Calculated properties

Task: estimate the PET-MAD-S 1.6 (machine-learned potential) result for Ti$_8$Si$_7$Ge in No. 69.
Answer: bulk modulus B 132 GPa

Task: estimate the PET-OMat-S (machine-learned potential) result for HfTaGa$_4$ in No. 47.
Answer: bulk modulus B 105 GPa

Q: What does GGA-PBEsol give for ScP in P63/mmc?
A: The bulk modulus B is 79 GPa.

Task: estimate the SevenNet-0 (machine-learned potential) result for PtZnSn2 in P-3m1.
Answer: bulk modulus B 69 GPa

Task: estimate the GFN1-xTB (tight binding) result for TiSi$_5$N$_8$ in No. 166.
Answer: bulk modulus B 238 GPa

Q: What does Stillinger-Weber (force field) give for Hg$_4$SSe$_2$Te in No. 6?
A: The bulk modulus B is 52 GPa.

Task: estimate the r2SCAN meta-GGA result for NaSnSb in No. 186.
Answer: bulk modulus B 26 GPa

Q: What does r2SCAN meta-GGA give for perovskite TlMnF$_3$ (remark: not the ground state)?
A: The bulk modulus B is 78 GPa.